When Al$_8$Sb$_3$P$_5$ in C2, monoclinic is calculated with hybrid DFT (HSE06), the formation energy referenced to the P42/mnm phases of AlP and AlSb is 73.45 meV/atom.

We ran SevenNet-0 (machine-learned potential) on Al$_2$SbP in I$\bar{4}$2d, tetragonal and found that its formation energy referenced to the P42/mnm phases of AlP and AlSb is 69.59 meV/atom.